DFT results

* NaAg2InCl6 (space group R3): DFT-LDA theoretical widest DOS gap near the Fermi level EF 1.507 eV, theoretical highest occupied to lowest unoccupied eigenvalue gap 1.507 eV
* TlSe-type InGaTe2, substitutional Be impurity at the Ga site (BeGa), 1 in 8: r²SCAN cell parameter a 8.404 Å, unit-cell parameter c 6.792 Å, mean dopant–neighbour distance over the 4 closest atoms 2.517 Å, atomic volume change ΔΩ/Ω0 -3.162 %